First-principles data

DFT (r2SCAN) gives an O atom (bonded to 2 In and 2 Zn; 3.60 Å from the defect) at interstitial H (charge -1; as H on metal; nearest metals Zn at 1.7 Å, Zn at 1.8 Å, Zn at 1.9 Å, In at 3.3 Å and In at 3.3 Å) in amorphous phase of In-Ga-Zn-O with 5:1:3 cation stoichiometry (remark: such values missed their lab check; a learned potential made the glass; usually not the lowest form at this charge) a ¹⁷O C_Q of -1.96 MHz and an electric-field-gradient (EFG) asymmetry η of 0.78.